DFT results

## NbNiCo4 (F-43m)
MACE-MPA-0 (machine-learned potential) results
heat of formation: -0.07 eV per atom

## Mo2CuAl (I4/mmm)
MS-B86bl results
electronic density of states near the Fermi level (within about 0.2 eV): 0.515 states/eV per atom
average Fermi velocity: 5.424 10⁵ m/s